LiS₃Ta (space group Pnma) / r²SCAN / cell volume per atom: 19.0 Å³ per atom
CdSn5Te6 (space group C2/m), +3% biaxial strain in the (001) plane / r²SCAN / d_max from Sn to its first coordination shell: 3.259 Å / ε_⊥ (normal to the (001) plane): -3.134 %